LiNi [R-3m, No. 166], on the lattice of MgNi by PBEsol+DMFT -> largest lasting moment of a d shell in the paramagnet 0.395 μB, largest instantaneous moment of a d shell 0.988 μB, mass enhancement of the quasiparticles 2.875
InAl3P2As2 [Pmm2] by SCAN+rVV10 -> calculated band gap 1.58 eV
Ta2Nb2CN [P3m1] by r²SCAN+SOC -> formation energy -0.81 eV per atom
Pb4SnSe2Te3 [R3m, No. 160] by r2SCAN -> volume 32.1 Å³ per atom
Ba3Mg2Cu2Bi4 [P-3m1, No. 164] by PET-MAD-S 1.6 (machine-learned potential) -> volume 32.3 Å³ per atom
RbNaZnO2 [I4mm, No. 107] by HSE06 -> density 3.386 g/cm³, mean distance to the nearest neighbour 2.052 Å, lattice constant a 3.949 Å, lattice constant c 12.95 Å, mean distance from the Na site to its 5 nearest neighbours 2.762 Å
BaCdF4 [Cmc21, No. 36] by PBEsol -> mean electronic relative permittivity 2.541, long-wavelength refractive index (mean over directions) 1.594
ordered AgBTe1.5Se0.5 [C2, No. 5] by PET-OMat-S (machine-learned potential) -> bulk modulus 56 GPa
gallium arsenate [I-4, No. 82] by PBEsol -> elastic constant C13 20.59 GPa, elastic constant C33 38.97 GPa, elastic constant C44 15.07 GPa, Poisson's ratio (Hill average) 0.252, longitudinal speed of sound in a polycrystal 3.482 km/s, transverse speed of sound in a polycrystal 2.004 km/s
CdHgZnTe3 [Pmm2, No. 25] by PET-OMat-S (machine-learned potential) -> lowest optical phonon at the zone centre (negative if imaginary) 21.87 cm⁻¹, mean lattice thermal conductivity at 300 K 1.469 W/(m K), mean lattice thermal conductivity at 300 K with a single isotope of each element 1.477 W/(m K)
SiSTe [R-3m, No. 166], -0.75% biaxial strain in the (0001) plane by rVV10 -> lowest optical phonon at the zone centre (negative if imaginary) 22.85 cm⁻¹
CaRuNiO6 [P312, No. 149] by r2SCAN -> formation energy -1.47 eV per atom